Calculations on NaLaZr7O16 (#146) with r2SCAN yield a cell volume per atom of 13 Å³/atom.